Computed values

## Mo₆NiGa (No. 200)
r2SCAN+rVV10 results
mean density of states in a window of roughly ±0.2 eV centred on EF: 0.675 states/eV per atom

## LiZn₂GaS₄ (No. 121)
SCAN+rVV10 results
theoretical bandgap: 2.98 eV

## Mg2SnSiN4 (Aem2)
PET-OMat-S (machine-learned potential) results
S-wave velocity of the polycrystalline material: 4.232 km s⁻¹
θD from elastic constants: 602.9 K

## Nb₄Ir₃Rh (No. 47)
DFT-HSE06 results
mean density of states in a window of roughly ±0.2 eV centred on EF: 0.667 states/eV per atom

## indium oxide (No. 36), +3% biaxial strain in the (001) plane, other dimensions held
r2SCAN+rVV10 results
conduction-band effective mass: 0.27 mₑ
expt.: unstrained In2O3 (Ia-3): electron mass 0.3 m_e (density-of-states)

## B₈P₆SbAs (No. 38), -1.2% uniaxial strain along [001]
DFT-PBEsol results
conduction-band effective mass: 0.30 mₑ

## Mg₂Sc₃MnS₈ (No. 166)
DFT-PBEsol results
unit cell dimension a: 7.429 Å
lattice constant c: 18.03 Å
crystal density: 2.861 g/cm³
mean nearest-neighbour (NN) spacing: 2.453 Å
d_min(Sc–first shell): 2.541 Å
maximum first-shell bond length around scandium: 2.562 Å

## Zn₇PbSe₇Te (No. 156)
DFT-r2SCAN results
volume: 25.1 Å³ per atom